Simulation summary

When Cs2MoO2S2 (C2/c) is calculated with DFT-r2SCAN, the formation energy from the elements is -1.76 eV/atom.

We ran DFT-PBEsol on SnSSe (I212121) and found that its formation energy from the elements is -0.29 eV/atom.